compound; theory; remark; electron injection barrier [eV]; hole injection barrier [eV]
cubic LaRu2(100)/orthorhombic Sb2Se3(100); r2SCAN+rVV10 with HSE06 band edges; this method failed a lab check: a barrier's change between two metals on one substrate; 0.75; 0.59